Computed values

crystal & symmetry & case & functional & remark & result \\
\hline
AuAg4Sn & Amm2 & (110) surface, 7.7 Å film & DFT-HSE06 & doubtful: the cells may differ in a second way, such as a distortion that only some of them made, so their differences needn't come from the stated change & mean density of states in a window of roughly ±0.2 eV centred on E$_F$ 0.281 states/eV per atom \\
tetragonal Ba$_5$Ag & P4/mmm, no. 123 & - & DFT-PBEsol & - & mean density of states in a window of roughly ±0.2 eV centred on E$_F$ 1.458 states/eV per atom \\
monoclinic Ag$_3$Al & C2/c, no. 15 & (001) slab, 9.4 Å film & mBEEF & doubtful & mean density of states in a window of roughly ±0.2 eV centred on E$_F$ 0.319 states/eV per atom \\
cubic ScRhCoIn & F$\bar{4}$3m, no. 216 & (110) slab, 4.4 Å film & DFT-r2SCAN & - & mean density of states in a window of roughly ±0.2 eV centred on E$_F$ 0.845 states/eV per atom \\
V5Ru6Zn & Cmmm & (010) surface, 18.9 Å film & DFT-r2SCAN & - & mean density of states in a window of roughly ±0.2 eV centred on E$_F$ 0.871 states/eV per atom \\
Rh3Co4 & R-3m & (11-20) surface, 3.9 Å film & DFT-PBEsol & - & mean density of states in a window of roughly ±0.2 eV centred on E$_F$ 1.696 states/eV per atom; DOS spin polarization near E$_F$ -31.91 %; highest spin moment of any atom 2.010 μB \\
Ti3Zn2Ga & Cmmm & - & DFT (LDA) & - & mean density of states in a window of roughly ±0.2 eV centred on E$_F$ 0.936 states/eV per atom \\
Ti$_2$Co & - & slab cut parallel to the (001) plane, about 10 Å thick ({100} on the underlying cubic axes), with Nb for the outermost Ti & PBEsol+SOC & - & mean density of states in a window of roughly ±0.2 eV centred on E$_F$ 1.340 states/eV per atom; highest spin moment of any atom 0.820 μB; magnitude of the largest atomic orbital magnetic moment 0.039 μB \\
orthorhombic WReS$_4$ & Pmmn, no. 59 & two-dimensional crystal, 2 layers & HSEsol & - & mean density of states in a window of roughly ±0.2 eV centred on E$_F$ 0.340 states/eV per atom \\
monoclinic Ti$_3$Pd$_7$ & C2/m, no. 12 & (100) slab, 20.6 Å film & DFT-HSE06 & - & mean density of states in a window of roughly ±0.2 eV centred on E$_F$ 0.411 states/eV per atom \\
rhombohedral CaCu$_2$Al & R3m, no. 160 & (11$\bar{2}$0) slab, 10.4 Å film & DFT-HSE06 & - & mean density of states in a window of roughly ±0.2 eV centred on E$_F$ 0.418 states/eV per atom \\
tetragonal ThZn$_4$ & I4/mmm, no. 139 & (100) slab, 6.3 Å film & DFT-r2SCAN & - & mean density of states in a window of roughly ±0.2 eV centred on E$_F$ 0.859 states/eV per atom \\
C14 YRu$_2$ & - & (10$\bar{1}$0) slab, 4.5 Å film & DFT-HSE06 & - & mean density of states in a window of roughly ±0.2 eV centred on E$_F$ 0.653 states/eV per atom \\
FePt2 & I4/mmm & (110) surface, 9.6 Å film & DFT-r2SCAN & - & mean density of states in a window of roughly ±0.2 eV centred on E$_F$ 0.686 states/eV per atom; DOS spin polarization near E$_F$ -45.03 %; highest spin moment of any atom 3.514 μB \\
USb & Fm-3m & (001) surface, 9.1 Å film & DFT-r2SCAN & - & mean density of states in a window of roughly ±0.2 eV centred on E$_F$ 1.336 states/eV per atom; DOS spin polarization near E$_F$ 86.45 %; highest spin moment of any atom 2.785 μB \\
tetragonal VMoRu & P4/nmm, no. 129 & (100) slab, 12.1 Å film & DFT-PBEsol & - & mean density of states in a window of roughly ±0.2 eV centred on E$_F$ 0.935 states/eV per atom \\
hexagonal Hf$_3$RhCo$_2$Al$_3$ & P$\bar{6}$2m, no. 189 & (10$\bar{1}$0) slab, 17.8 Å film & HSE12s & - & mean density of states in a window of roughly ±0.2 eV centred on E$_F$ 0.501 states/eV per atom \\
tetragonal MgPt$_5$Pd$_2$ & I4/mmm, no. 139 & (100) slab, 7.8 Å film & DFT-HSE06 & doubtful: the k-mesh, or the interpolation on it, may be too coarse & mean density of states in a window of roughly ±0.2 eV centred on E$_F$ 0.526 states/eV per atom \\
WVS4 & Pmma & sheet, 1 layer & optB88-vdW & - & mean density of states in a window of roughly ±0.2 eV centred on E$_F$ 0.488 states/eV per atom \\
Sb4Se3Te3 & Immm & - & HSEsol & - & mean density of states in a window of roughly ±0.2 eV centred on E$_F$ 0.406 states/eV per atom \\
monoclinic InGeTe$_3$ & P2$_1$/m, no. 11 & (010) slab, 8.5 Å film & vdW-DF3-opt1 & - & mean density of states in a window of roughly ±0.2 eV centred on E$_F$ 0.462 states/eV per atom \\
monoclinic BaLa$_8$Ir$_4$ & C2/m, no. 12 & (110) slab, 12.3 Å film & vdW-DF2 & - & mean density of states in a window of roughly ±0.2 eV centred on E$_F$ 0.878 states/eV per atom \\
triclinic iron tetranitride (FeN$_4$) & P$\bar{1}$, no. 2 & (110) slab, 5.3 Å film & DFT-r2SCAN & - & mean density of states in a window of roughly ±0.2 eV centred on E$_F$ 0.287 states/eV per atom; DOS spin polarization near E$_F$ 6.71 %; highest spin moment of any atom 2.920 μB \\
cubic MgZrPdAg & F$\bar{4}$3m, no. 216 & (110) slab, 4.6 Å film & TM & - & mean density of states in a window of roughly ±0.2 eV centred on E$_F$ 0.994 states/eV per atom \\
MgScAu$_2$ & - & slab cut parallel to the (110) plane, about 9 Å thick, with Cu for the outermost Au & DFT-r2SCAN & - & mean density of states in a window of roughly ±0.2 eV centred on E$_F$ 0.559 states/eV per atom \\
NbFeIrAl & F-43m & (110) surface, 6.4 Å film & HISS & - & mean density of states in a window of roughly ±0.2 eV centred on E$_F$ 0.296 states/eV per atom; DOS spin polarization near E$_F$ 24.79 %; highest spin moment of any atom 2.801 μB \\
orthorhombic Hf$_3$Se & Cmcm, no. 63 & (110) slab, 10.1 Å film & vdW-DF-cx & - & mean density of states in a window of roughly ±0.2 eV centred on E$_F$ 0.989 states/eV per atom \\
monoclinic MnCoPt$_2$Ni$_2$ & P2/m, no. 10 & (001) slab, 12.7 Å film & DFT (LDA) & - & mean density of states in a window of roughly ±0.2 eV centred on E$_F$ 1.302 states/eV per atom; DOS spin polarization near E$_F$ -4.25 %; highest spin moment of any atom 3.218 μB \\
tetragonal Sc$_2$PdCu$_2$ & P4/mbm, no. 127 & (101) slab, 12.3 Å film & DFT-PBEsol & - & mean density of states in a window of roughly ±0.2 eV centred on E$_F$ 0.817 states/eV per atom \\
monoclinic Au$_3$Ag$_7$ & C2/m, no. 12 & (100) slab, 14.4 Å film & r2SCAN+SOC & - & mean density of states in a window of roughly ±0.2 eV centred on E$_F$ 0.307 states/eV per atom \\
cubic ScIrBi & F$\bar{4}$3m, no. 216 & (110) slab, 6.8 Å film & DFT (LDA) & - & mean density of states in a window of roughly ±0.2 eV centred on E$_F$ 1.032 states/eV per atom \\
tetragonal Nb$_5$Mo$_4$ & I4/mmm, no. 139 & - & DFT-HSE06 & - & mean density of states in a window of roughly ±0.2 eV centred on E$_F$ 0.594 states/eV per atom \\